{"compound": "wurtzite Al₀.₆₇Sc₀.₃₃N(0001) thin-film capacitor with its top and bottom Mo(110) electrodes shorted together", "system": "8 cation planes thick, ordered alloy with zigzag chains of the rarer cation, bcc Mo strained to fit the film, abrupt single-domain model, polarized from bottom to top, with one N vacancy in the layer of cation plane 3 from the bottom, one per 83 Å², neutral cell", "method": "PBEsol on r2SCAN+rVV10 geometries", "remark": "not checked against measurements", "uncorrected vacancy formation energy referenced to N₂ at 0 K [eV]": 4.20}